Crystal  Space group  Case  Functional  Remark  Result
RbBrF₂  R-3m, no. 166  -2.25% biaxial strain in the (0001) plane, other dimensions held  HSE  -  calculated smallest direct gap 4.664 eV; E_strain 2.780 meV/atom; average in-plane stress (σ_xx + σ_yy)/2 (tensile > 0) -0.756 GPa
SbS₂  C2/m, no. 12  -  HSE06+D3(BJ)  without LO-TO splitting  top zone-centre optical mode 516 cm⁻¹
Cd4As5P3  P2  -  r²SCAN  -  VRH shear modulus G 24.35 GPa; Young's modulus E in the Hill approximation 62.35 GPa; max. Γ phonon freq. (computed cell) 371.4 cm⁻¹; mixing energy relative to CdAs₂ and CdP₂ in the I4122 structure 18.09 meV/atom; ν_H 0.280; longitudinal sound velocity v_l (polycrystalline) 3.906 km/s
stannite Cu₂HgSnSe₄  -  -  GAM  without LO-TO splitting  top zone-centre optical mode 202 cm⁻¹
CSi₃  P2/m, no. 10  -  SCAN  -  DOS within ~0.2 eV of E_F 0.176 states/eV per atom
CrB-type YGe  -  -2.4% uniaxial strain along [100]  optB88-vdW  -  DOS within ~0.2 eV of E_F 0.562 states/eV per atom; mean Fermi speed 4.244 10⁵ m/s; uniaxial stress σ (positive in tension) -2.388 GPa
TaMo₇  Im-3m, no. 229  -  MACE-MPA-0 (machine-learned potential)  -  VRH shear modulus G 108.6 GPa; Young's modulus E in the Hill approximation 291.1 GPa; elastic constant C11 519.2 GPa; elastic constant C12 195.8 GPa; elastic constant C44 82.79 GPa; ν_H 0.340
Pd3Si  Pm-3m  -  PBEsol+SOC  -  calculated electronic band gap 0.00 eV
WSi  P4/nmm, no. 129  +1% uniaxial strain along [100]  HSE  -  volume per atom 14.0 Å³ per atom
BaAuZn₂Sn  I4mm, no. 107  -  HSE  without LO-TO splitting  top zone-centre optical mode 157 cm⁻¹
AuAl  P6₃/mmc, no. 194  -  LAK  -  DOS within ~0.2 eV of E_F 0.304 states/eV per atom; mean Fermi speed 11.88 10⁵ m/s
Ba2Co3IrCu2  Pm  -  GGA-PBEsol  -  formation energy from the elements 0.10 eV/atom
CaIrPtSi₂  I-4m2, no. 119  -  HSE  without LO-TO splitting  top zone-centre optical mode 484 cm⁻¹
Ca₂LaTaO₆  C2/m, no. 12  +2.25% shear strain between [100] and [010]  GGA-PBEsol  -  E_strain 0.444 meV/atom; τ 0.449 GPa
scandium(III) selenide (Sc₂Se₃)  R-3m, no. 166  -  PET-OMat-S+D3(BJ) (machine-learned potential)  without LO-TO splitting  top zone-centre optical mode 294 cm⁻¹
In₂Ga₃N₄Sb  R3m, no. 160  -  PET-MAD-S 1.6 (machine-learned potential)  -  B_0 72 GPa